Calculated properties

Formula	System	Theory	Remark	log10 of the surface diffusion coefficient for mass transport times layer thickness, δD_s in cm³/s, at 100 °C along [-110] for the stoichiometric crystal	log10 of the surface diffusion coefficient for mass transport times layer thickness, δD_s in cm³/s, at 300 °C along [-110] for the stoichiometric crystal	log10 of the surface diffusion coefficient for mass transport times layer thickness, δD_s in cm³/s, at 400 °C along [-110] for the stoichiometric crystal
Si vacancy on Ni/Si-terminated fluorite NiSi2(331)	bulk-terminated, minimum-surface-energy termination	PBEsol + transition-state theory with r2SCAN vibrations	the same calculation in r2SCAN missed its lab check on pure metals' adatoms; which defect holds an off-stoichiometry is unsure; this ideal face wouldn't be stable in equilibrium	-37.7	-27.6	-24.8